Calculated properties

Mo3WP4Br4, sheet by PW91 (remark: doubtful: it includes the strain energy of another functional's geometry) → alloy formation energy referenced to the corresponding MoPBr and WPBr sheets -2.681 meV per atom